First-principles data

According to r2SCAN+U, BaCe2O4 [Pnma, #62] has a field gradient Vzz (Ba) of -4.53 ×10²¹ V/m², a field gradient's asymmetry (Ba) of 0.93, a quadrupole coupling size (Ba) of 25.9 MHz and a highest NQR line (Ba) of 14.7 MHz.
According to DFT (r2SCAN), SrMg6Zn2 [P4/mmm] has a permittivity at 633 nm (ε1) of -21 and a permittivity at 633 nm (ε2) of 18.
At the DFT (r2SCAN) level, HoTmO2(OH)2 [Pm, #6] shows an electron effective mass of 0.46 m_e.
According to DFT (r2SCAN), FeRhPt2 [P4/mmm, #123] has a magnetic moment of 1.27 μB/atom.
According to DFT (r2SCAN), Y2Pd9Sb3 [C2/c] has a states at Fermi level with spin-orbit coupling of 0.38 per eV per atom.
According to hybrid DFT (HSE06), orthorhombic cesium perrhenate has a computed least direct gap of 6.06 eV, a computed band gap with spin-orbit coupling of 6.01 eV and a computed least direct gap with spin-orbit coupling of 6.04 eV.
According to r2SCAN+rVV10, CuBi [Pmma, #51] has a states at the Fermi level per eV per atom of its element (Cu 3d) of 0.086, a states at the Fermi level per eV per atom of its element (Bi 6s) of 0.026 and a states at the Fermi level per eV per atom of its element (Bi 6p) of 0.42.
At the DFT (r2SCAN) level, CaBiF5 [C2/c, #15] shows a nearest neighbours (Ca–F) of 2.20 Å and a nearest neighbours (Bi–F) of 2.22 Å.